Calculated properties

r2SCAN gives the complex formed by Zr substituting for Al and Si substituting for Al in alpha-Al2O3 (R-3c) (charge -2, atom: Si with 3 O at 1.93 Å and 1 Al at 2.37 Å, part of the defect) a ground-state q_Bader(Si) of 0.62 e. r2SCAN predicts that La substituting for Zr in ZrSiO4 (I41/amd) (charge -1, atom: Si with 4 O at 1.61 to 1.63 Å, 3.1 Å from the defect) has a ground-state q_Bader(Si) of 3.19 e and a shift in the QTAIM atomic charge of Si from its value in the defect-free crystal of 0.00 e. r2SCAN on r2SCAN+rVV10 geometries predicts that a surface Si atom (bonded to 3 Si and 4 Ti, and to O of the adsorbate; level with the adsorbate-free surface's top heavy atom) beside intact adsorbed SO2 on bare C54-TiSi2(001) (coverage 0.64 per nm²) (remark: the thin slab distorts; the surface is metastable, as it has a lower form; at best metastable, as a reacted form is lower) has a Bader atomic charge q(Si) in the electronic ground state of 0.07 e and a Bader charge of Si with the core hole (hole charge included) of -0.49 e. r2SCAN on r2SCAN+rVV10 geometries gives a surface Si atom (bonded to 3 O, and to N of the adsorbate; 1.8 Å below the adsorbate-free surface's top heavy atom) beside reacted Zr(NMe2)4 (split into C6H18FN3Zr (with F from the slab, on O and Si) and C2H6N (on Si)) on (101) face of alpha-cristobalite (SiO2) bearing 4.9 fluorine atoms per square nanometer (adsorbate coverage of 0.61 per nm²) (remark: other products may be lower) a Bader atomic charge q(Si) in the electronic ground state of 3.19 e and a Bader charge of Si with the core hole (hole charge included) of 3.38 e. r2SCAN gives the complex formed by a Si-on-Hf antisite defect and B substituting for Si in hafnon (HfSiO4) (charge -1, atom: Si with 5 O at 1.70 to 1.91 Å, part of the defect) a ground-state q_Bader(Si) of 3.19 e and a shift in the QTAIM atomic charge of Si from its value in the defect-free crystal of 0.00 e. r2SCAN on r2SCAN+rVV10 geometries predicts that a surface Si atom (bonded to 3 Si, and to C of the adsorbate; 1.3 Å below the adsorbate-free surface's top heavy atom) beside reacted CO (inserted into a surface Si-Si bond) on bare Si(111), with adatoms and rest atoms (2×2) (coverage 0.65 per nm²) (remark: the real surface's full reconstruction is left out; other products may be lower) has a Bader atomic charge q(Si) in the electronic ground state of 0.52 e and a Bader charge of Si with the core hole (hole charge included) of -0.74 e. r2SCAN on r2SCAN+rVV10 geometries gives a Si atom (in Cl3Si; bonded to 3 Cl, and to 2 Rh of the surface) of the adsorbed product of the step SiCl4 → SiCl3* + Cl* on clean Rh(111) surface (adsorbate coverage of 1.01 per nm²) (remark: the product may have lower forms) a Bader atomic charge q(Si) in the electronic ground state of 2.25 e, a Bader charge of Si with the core hole (hole charge included) of 1.35 e and an adsorbate Bader electron gain in the core-hole state (overstates charge transfer) of 1.24. r2SCAN on r2SCAN+rVV10 geometries predicts that a surface Si atom (bonded to 3 Ge, and to W of the adsorbate; 0.1 Å below the adsorbate-free surface's top heavy atom) beside the adsorbed product of the step Si-H* + WF6 → Si-WF5* + HF on Si0.5Ge0.5(100)-2×1 with 1 ML of H (one on every dimer atom) (adsorbate coverage of 0.82 per nm²) (remark: one random arrangement of the alloy; the product may have lower forms) has a Bader atomic charge q(Si) in the electronic ground state of 0.38 e. r2SCAN predicts that Si diffusion by exchange with a vacancy in RuTi (Pm-3m) (substitutional on the Ti site, paired with V_Ti) has a net Bader charge of the Si atom in the transition state of 0.17 e, a μ(Si) at the transition state of 0 Bohr magnetons, a relaxation volume at the saddle point of -5.4 Å3, a minimum Si-Ru distance at the transition state of 2.60 Å and a minimum Si-Ti distance at the transition state of 2.98 Å. r2SCAN gives the complex formed by Cl substituting for C and B substituting for C in 4H-SiC (4H polytype, charge +2, on the C site with 4 Si at 1.88 to 1.90 Å and the C site with 4 Si at 1.89 Å, atom: Si with 2 C at 1.83 Å, 1 B at 1.85 Å and 1 Cl at 2.33 Å, 1.8 Å from the defect) a ground-state q_Bader(Si) of 2.47 e and a shift in the QTAIM atomic charge of Si from its value in the defect-free crystal of -0.27 e. r2SCAN on r2SCAN+rVV10 geometries predicts that a surface Si atom (bonded to 3 N, and to Cl of the adsorbate; 0.3 Å below the adsorbate-free surface's top heavy atom) beside reacted SiHCl3 (split into Cl2HSi (on N and Si) and Cl (on Si)) on clean β-Si3N4(0001) surface (adsorbate coverage of 0.67 per nm²) (remark: the surface is metastable, as it has a lower form; other products may be lower) has a Bader atomic charge q(Si) in the electronic ground state of 2.97 e and a Bader charge of Si with the core hole (hole charge included) of 2.74 e. r2SCAN on r2SCAN+rVV10 geometries gives a Si atom (bonded to 2 C and 2 Cl) of intact adsorbed SiMe2Cl2 on Ir(111)-(2×2)-O (θ = 1/4, fcc sites) (adsorbate coverage of 0.98 per nm²) (remark: at best metastable, as a reacted form is lower) a Bader atomic charge q(Si) in the electronic ground state of 2.79 e, a Bader charge of Si with the core hole (hole charge included) of 1.85 e and an adsorbate Bader electron gain in the core-hole state (overstates charge transfer) of 0.45. r2SCAN on r2SCAN+rVV10 geometries predicts that a Si atom (in C4H13N2Si; bonded to H and 2 N, and to O of the surface) of the adsorbed product of the step SiH(NMe2)3 → SiH(NMe2)2* + NMe2* on pristine (10-10)-oriented slab of wurtzite-phase ZnO (adsorbate coverage of 0.75 per nm²) (remark: the product may have lower forms) has a Bader atomic charge q(Si) in the electronic ground state of 2.98 e, a Bader charge of Si with the core hole (hole charge included) of 2.71 e and an adsorbate Bader electron gain in the core-hole state (overstates charge transfer) of 0.31. r2SCAN on r2SCAN+rVV10 geometries gives a surface Si atom (bonded to 2 O and N, and to C of the adsorbate; 1.7 Å below the adsorbate-free surface's top heavy atom) beside reacted CO (turned into CH2NO (with NH2 from the slab, on Si)) on amorphous Si2N2O (NH2: 1.7 nm⁻², OH: 3.4 nm⁻², NH: 3.4 nm⁻²) (adsorbate coverage of 0.85 per nm²) (remark: one small patch, and a learned potential made the glass; the surface is metastable, as it has a lower form; other products may be lower) a Bader atomic charge q(Si) in the electronic ground state of 3.08 e and a Bader charge of Si with the core hole (hole charge included) of 2.87 e. r2SCAN predicts that the complex formed by Si substituting for Al and Hf substituting for Al in AlN (charge 0, atom: Si with 4 N at 1.82 to 2.10 Å, part of the defect) has a ground-state q_Bader(Si) of 1.99 e. r2SCAN on r2SCAN+rVV10 geometries gives a surface Si atom (bonded to 4 Ni and Si, and to Cl of the adsorbate; level with the adsorbate-free surface's top heavy atom) beside intact adsorbed AlMeCl2 on bare NiSi(010), in the setting Pnma, whose b is the shortest axis (coverage 0.89 per nm²) (remark: the thin slab distorts; the surface is metastable, as it has a lower form; at best metastable, as a reacted form is lower) a Bader atomic charge q(Si) in the electronic ground state of 0.65 e and a Bader charge of Si with the core hole (hole charge included) of -0.12 e.